crystal & symmetry & system & theory & remark & result \\
\hline
Ge$_{2}$Ta & P3$_{2}$12 & - & HSE03 & - & density of states within about 0.4 eV of the Fermi level 0.280 states/eV per atom \\
Ti2Fe2Co7Au & Cm & close pair & GGA-PBEsol & doubtful & density of states within about 0.4 eV of the Fermi level 1.144 states/eV per atom; spin polarisation near the Fermi level -54.79 %; net spin moment of the cell 26.05 μB; largest spin moment on one atom 2.826 μB; interaction energy of the pair (negative for attraction) -0.053 eV \\